{"compound": "m-HfO₂ (1̄11) slab in vacuum (P21/c, 8 cation layers)", "system": "exchange of one O for 2 F on both faces, 4 per face per 44 Å² cell", "method": "r2SCAN+rVV10", "remark": "not checked against measurements; the k-mesh can miss a band edge", "electron affinity from the bulk CBM, averaged over both surfaces [eV]": 5.42}
{"compound": "gaseous Si(CH2tBu)F3", "system": "name: trifluoro(neopentyl)silane", "method": "ωB97M-V//ωB97X-D3(BJ)", "remark": "the ion is at best metastable; a dipole-bound anion wouldn't show in this basis", "adiabatic electron affinity [eV]": -0.87}
{"compound": "Mg-substituted m-phase HfO₂ (P21/c) with a Mg cation fraction of 3.12% and a compensating O-vacancy fraction of 1.56%", "system": "coherent with the (001) plane of the polar phase at 0% biaxial strain, in its own most stable orientation, one SQS supercell (Hf₃₁MgO₆₃)", "method": "PBEsol", "remark": "not checked against measurements", "mean static k value at fixed strain": 17.9, "clamped out-of-plane static dielectric constant with the long axis normal to the film and the 2-fold axis in-plane": 15.2, "mean electronic dielectric constant": 4.90, "smallest principal static relative permittivity, strain-clamped": 14.8, "median principal value of the static relative permittivity tensor, constant strain": 19.2, "largest principal static εr at constant strain": 19.7}
{"compound": "monoclinic InGaZnO₄", "space_group": "No. 10", "system": "Si substitutional on Ga paired with a missing Zn atom (Si_Ga–V_Zn), Ga and Zn ordered in rows, charge -1, atom: O with 1 Si at 1.65 Å and 2 Zn at 2.00 to 2.04 Å, 1.6 Å from the defect", "method": "PBEsol ΔSCF on r2SCAN geometries", "remark": "such values missed their lab check", "O 1s core-level shift relative to the same site in the perfect crystal [eV]": 0.23, "O 1s BE shift referenced to the mean over O sites in the pristine host [eV]": 0.33}